Calculated properties

α-cristobalite SiO2(101) with 4.9 single silanols per nm², gain peak (mostly the antisymmetric deformation of CH3 bonded to O) in the infrared difference spectrum (after less before, reacting groups only, field normal to the surface, 20 cm-1 line width) of the step O-H* + SiMe3(OMe) → O-SiMe2(OMe)* + CH4, 1.6 nm² cell by r²SCAN+rVV10 (remark: such values missed their lab check in r2SCAN+rVV10; the product may have lower forms) -> harmonic wavenumber 1490 1/cm